NbOIBr [P1] / r2SCAN+D3(BJ)-ATM / energy of mixing from NbOBr2 and NbOI2 in the C2 structure 4.738 meV/atom